PET-OMAD-S (machine-learned potential) run on LaIrSn3 (I4mm) finished: wavenumber of the lowest-lying optical phonon at the Brillouin zone centre (negative if imaginary) = 48.80 cm-1
WC run on Ga3Al3P4Sb2 (No. 8), neutral Ga interstitial (Ga_i), 36-atom cell finished: calculated largest gap near EF = 0.716 eV, calculated ε(lowest unoccupied) − ε(highest occupied) = 0.000 eV